[HSE06] Sn2PtSSe5 in Cm, monoclinic, two-dimensional structure, 2-layer stack (remark: doubtful): electron affinity (EA) = 4.41 eV
[PBE] CaMgC2N4 in C2/m, (010) surface, 8.6 Å film: electron affinity (EA) = 1.58 eV
[r2SCAN] Ti2CN in Pmmn, orthorhombic: average DOS within approximately ±0.2 eV of the Fermi level = 0.268 states/eV per atom
[HSE06] MgGeAs2 in I-42d, (110) surface, 10.6 Å film: theoretical energy gap = 1.53 eV
[MACE-MPA-0 (machine-learned potential)] NbMo2S6 in Cm, monoclinic (remark: doubtful: it includes the strain energy of another functional's geometry): formation energy from the elements = -0.89 eV atom⁻¹
[PBE] Mn2ZnAl(110) surface in P4/mmm, tetragonal, 5.8 Å thick film: net spin moment = 1.55 Bohr magnetons per atom
[PBEsol] ordered Zr0.5Ti0.5Si2(010) surface in Amm2, orthorhombic, 5.4 Å thick film: avg. NN distance r_NN = 2.510 Å, slab thickness d between the centres of the outermost atoms = 3.881 Å, separation of the closest pair of atoms = 2.384 Å
[BLYP] LuS in P63/mmc, hexagonal: D(E_F) = 0.631 states/eV per atom, mean Fermi velocity ⟨v_F⟩ = 4.449 10⁵ m/s
[PBEsol] InAlB2Sb4(010) surface in Cm, monoclinic, 4.0 Å thick film: theoretical energy gap = 0.95 eV
[PBEsol] Al2GaF9 in P-3m1, trigonal: bulk modulus B_0 = 127 GPa
[PBE] Zr2AlN in P63/mmc, (10-10) surface, 5.6 Å film: theoretical energy gap = 0.00 eV
[r2SCAN] NaAlSi in P4/nmm, tetragonal, V(Al)×, 24 atoms/cell: average DOS within approximately ±0.4 eV of the Fermi level = 0.214 states/eV per atom
[PBE] Sb3AsTa4O16 in P2, monoclinic (remark: doubtful): m_h* (harmonic average over directions) = 2.862 m_e
[r2SCAN] Zr8N8Cl6IBr, sheet: avg. NN distance r_NN = 2.323 Å, z_max − z_min of the atomic positions = 6.068 Å, lattice constant a = 7.147 Å, b-axis length = 8.243 Å, mean interatomic distance between bromine and its 2 nearest neighbouring atoms = 2.766 Å, mean interatomic distance between iodine and its 2 nearest neighbouring atoms = 2.972 Å
[r2SCAN] GaSc3O6 in R-3, rhombohedral: lattice constant a = 5.254 Å, lattice parameter c = 14.60 Å
[MACE-MPA-0 (machine-learned potential)] monoclinic Ba2BiTaO6(010) surface, 6.1 Å thick film: surface energy γ = 0.50 J m⁻²
[HSE06] WSSe in R3m, rhombohedral, two-dimensional structure, 3-layer stack (remark: doubtful): ionization potential (IP) = 6.05 eV
[PBEsol] Sr3Zr2RuO9 in P-3m1: polycrystalline longitudinal elastic wave velocity v_l = 7.111 km s⁻¹, S-wave velocity of the polycrystalline material = 3.902 km s⁻¹, θ_D from the mean sound velocity = 547.0 K
[LAK] RuCuAl4 in R-3m, rhombohedral, H(i)×, 24 atoms/cell: average DOS within approximately ±0.4 eV of the Fermi level = 0.350 states/eV per atom
[HSE06@PBE] ordered Ga0.5Al0.5N, (11-20) slab, thickness t ≈ 8 Å: theoretical E_g (direct) = 3.424 eV
[PBEsol] LiCrS2 in C2/m, monoclinic: highest spin magnetic moment among all atomic sites = 2.656 Bohr magnetons; vs experimental value: LiCrS2 (phase not stated): ordered moment = 2.26 μB (for Cr, 4.2 K)
[PBEsol] Ba2NbZrO6 in P4/mmm, tetragonal, In(Ba), 1 out of 8: lattice constant a = 4.131 Å, lattice parameter c = 8.265 Å, ⟨d⟩ from the doped site to its 12 NNs = 2.985 Å, lattice volume change on a per-atom basis = -0.401 %
[r2SCAN] TaHf5CN5 in P3m1, trigonal, C(i)×, 36 atoms/cell: average DOS within approximately ±0.4 eV of the Fermi level = 0.245 states/eV per atom
[PBEsol] Li4MgHg2Ge in R3m: average DOS within approximately ±0.2 eV of the Fermi level = 0.247 states/eV per atom, VRH shear modulus G = 20.88 GPa, Young's modulus (Voigt–Reuss–Hill average) = 53.78 GPa, C11 = 81.25 GPa, C12 = 27.65 GPa, C13 = 16.43 GPa